{"formula": "Au2 Ba1 Se2", "sg": "I41/amd, No. 141", "xc": "r²SCAN + spin-orbit coupling", "undoped carriers of each sign (900 K) [per cm³]": 6e+15}
{"formula": "F4 Ge2 O1", "sg": "Cc, No. 9", "case": "negative charge carriers (e⁻)", "xc": "r²SCAN + spin-orbit coupling", "Seebeck coefficient at 300 K (doping 1e+18 per cm³) [μV/K]": -589, "Seebeck coefficient at 300 K (doping 1e+19 per cm³) [μV/K]": -392, "Seebeck coefficient at 300 K (doping 1e+20 per cm³) [μV/K]": -201, "Seebeck coefficient at 300 K (doping 1e+21 per cm³) [μV/K]": -51}
{"formula": "Mg14 Mn1 O16 V1", "sg": "P4/mmm, No. 123", "xc": "r²SCAN+U", "percent change of axes for 1 percent of volume (a)": 0.33, "percent change of axes for 1 percent of volume (c)": 0.33}
{"formula": "beta-rhenium tetrachloride", "case": "calculated at 300 K", "xc": "r²SCAN+rVV10", "lattice thermal conductivity [W/(m K)]": 1.0, "isotopically pure lattice thermal conductivity [W/(m K)]": 1.1, "lattice thermal conductivity in 100 nm grains [W/(m K)]": 0.83, "lattice thermal diffusivity [mm²/s]": 0.65, "isochoric heat capacity [MJ/(m³ K)]": 1.59, "heat capacity weighted anharmonic linewidth percent of frequency": 2.2}